Calculated properties

crystal & symmetry & method & refractive index for 589 nm light polarised at an angle of 39° to the b-axis & refractive index (589 nm, 29° from c) & refractive index at 589 nm in a direction 45° from the a axis \\
\hline
(NH4)2In2B2P4O16(OH)2 & P-1, No. 2 & r2SCAN shifted to the HSE06 gap & 1.59 & 1.60 & 1.61 \\